Computed values

r²SCAN shifted to the HSE06 gap gives Na3B3O5(OH)2 [Pnma] an E_onset (direct absorption, α = 1/μm) of 6.77 eV, a theoretical offset of the absorption onset above the band gap of 0.36 eV, an E_onset (direct absorption, α = 10/μm) of 8.21 eV, a direct absorption coefficient at 589 nm of 0.00 per μm and an ideal solar cell efficiency η (thickness L = 0.5 μm, direct absorption) of 0.0 %.